Simulation summary

Calculations on the Cl-loss channel forming MoSCl₃⁻ in DEA to gaseous MoSCl₄ with CCSD(T)//ωB97X-D3(BJ) (remark: not checked against measurements; some of this molecule's thresholds have a large triples correction) yield a thermochemical threshold Eth(0 K) of -0.92 eV.